Calculated properties

* monoclinic Sr₂PdIn₂ (C2/m, No. 12): GGA-PBEsol (remark: without LO-TO splitting) highest-frequency Γ mode without LO–TO splitting 152 cm⁻¹
* hexagonal UPt₃(0001) surface (P6₃/mmc, No. 194), 9.9 Å slab: PBEsol+SOC (remark: doubtful) DOS within ~0.2 eV of E_F 1.684 states/eV per atom, largest on-site spin moment 1.229 Bohr magnetons, largest single-atom μ_orb (magnitude) 1.659 Bohr magnetons
* PdAgF4 (C2/c): r²SCAN unit-cell edge length a 7.329 Å, b-axis lattice constant 10.78 Å, lattice constant c 5.549 Å
* tetragonal HfTiNbPd(110) surface (P4mm, No. 99), 11.5 Å slab: GGA-PBEsol E_surf 2.12 J/m2
* PdAg4Sn, (100) film, about 9 Å thick (on the ordered crystal's own axes), with Ni for the outermost Ag: GGA-PBEsol E_vac − E_F 4.80 eV
* TeBr4 (P-1), neutral Te interstitial, 30-atom cell: rVV10 maximum host-atom displacement 1.071 Å
* Ba2SrPbSe4 (P2/m), neutral Sr-on-Ba antisite (site 1 of 2), 32-atom cell: r²SCAN calculated widest band gap in the vicinity of the Fermi level 2.591 eV, calculated highest occupied to lowest unoccupied eigenvalue gap 2.591 eV
* tetragonal Nb₅Se₄ (I4/m, No. 87), La substituting for Nb (7-fold site), 1-in-15 replacement: r²SCAN DOS within ~0.4 eV of E_F 0.511 states/eV per atom
* tetragonal MnCo₃Ga₄ (P4/mmm, No. 123): PET-OMat-S (machine-learned potential) K_0 148 GPa
* tetragonal Sr₂Zn₃As₂O₂ (I4/mmm, No. 139): HSE calculated minimum direct band gap 1.612 eV
* tetragonal NbSi₄C₅ (I-4m2, No. 119), neutral C vacancy (site 3 of 3), 50 atoms/cell: GFN1-xTB (tight binding) DOS within ~0.4 eV of E_F 0.389 states/eV per atom
* triclinic In₆AlPSb₆ (P1, No. 1), neutral Sb vacancy (site 6 of 6), relative to the pure elements, supercell of 28 atoms: MACE-MPA-0 (machine-learned potential) formation enthalpy 1.68 eV
* orthorhombic Zr₂IClBr₄ (Amm2, No. 38): rev-vdW-DF2 E_f -1.64 eV/atom
* HfPdAgAl (F-43m), (110) surface, 11.4 Å film: PET-OMAD-S (machine-learned potential) E_surf 1.46 J/m2
* hexagonal Sr₄Pd₅Zn₃ (P-6m2, No. 187), neutral Ar at an interstitial site, 36 atoms/cell: r²SCAN maximum host-atom displacement 1.067 Å
* Ti5ZnAl2 (C2/m), Cd substituting for Al, 1 in 8: r²SCAN DOS within ~0.4 eV of E_F 0.954 states/eV per atom
* Cs2NaYCl6 (Fm-3m): GGA-PBEsol unit-cell edge length a 10.66 Å; vs lab value: a = 10.732 Å (elpasolite (cubic K2NaAlF6 type), powder X-ray diffraction)
* WMo3P6As2 (Cm): DFT-LDA (remark: doubtful: it includes the strain energy of another functional's geometry) E_f -0.51 eV/atom
* monoclinic Sc₅Ti₃As₈ (Cm, No. 8): GGA-PBEsol DOS within ~0.4 eV of E_F 0.445 states/eV per atom, alloy formation enthalpy from the P63/mmc parent compounds ScAs and TiAs 32.76 meV per atom
* monoclinic YScHf₂P₄ (P2/m, No. 10), Sb substituting for P (next to 3 Hf, 1 Sc and 2 Y), 1-in-16 replacement: GGA-PBEsol DOS within ~0.4 eV of E_F 0.337 states/eV per atom
* hexagonal PdPtGe(10-10) surface (P6₃mc, No. 186), 3.5 Å slab: r²SCAN mean nearest-neighbour distance 2.434 Å, height difference between the highest and lowest nuclei in the film 3.089 Å, shortest interatomic distance 2.393 Å
* monoclinic Cd₆SSe₂Te₃ (Cm, No. 8), Mg substituting for Cd (site 5 of 6), 1-in-18 replacement: r2SCAN+D3(BJ)-ATM (remark: doubtful: it includes the strain energy of another functional's geometry) substitutional energy -1.45 eV
* InAlPSb (P3m1), neutral In vacancy, 36-atom cell: DFT-LDA DOS within ~0.4 eV of E_F 0.192 states/eV per atom
* monoclinic V₂SnPt₂Se₁₀ (Cm, No. 8), 2D slab, 2L: rVV10 cleavage energy 0.49 J/m2
* NiAgCu2Al6 (Cm): GGA-PBEsol (remark: without LO-TO splitting) highest-frequency Γ mode without LO–TO splitting 381 cm⁻¹
* SnSi7C8 (C2), neutral C interstitial, 48-atom cell: HSE (remark: doubtful) calculated widest band gap in the vicinity of the Fermi level 0.937 eV
* BAs, (110) film, about 12 Å thick: GGA-PBEsol unit-cell edge length a 3.378 Å, b-axis lattice constant 4.778 Å, mean nearest-neighbour distance 2.043 Å, thickness t measured between outermost atomic centres 10.48 Å
* orthorhombic La₂AlSi(010) surface (Amm2, No. 38), 6.7 Å slab: DFT-LDA DOS within ~0.2 eV of E_F 1.248 states/eV per atom
* monoclinic NbVO₅(010) surface (P2₁/m, No. 11), 3.7 Å slab: HISS ionization energy 8.80 eV
* hexagonal Fe₇B₃ (P6₃mc, No. 186), neutral Fe vacancy (site 1 of 3), 40-atom host supercell, Fe-rich regime: MACE-MPA-0 (machine-learned potential) formation enthalpy 2.31 eV
* tetragonal BaZn₂Bi₂ (I4/mmm, No. 139): r2SCAN+D3(BJ)-ATM DOS within ~0.2 eV of E_F 0.251 states/eV per atom
* monoclinic CaFeSbO₅ (C2/c, No. 15), Cd substituting for Fe, 1-in-4 replacement: GGA-PBEsol substitutional energy 1.68 eV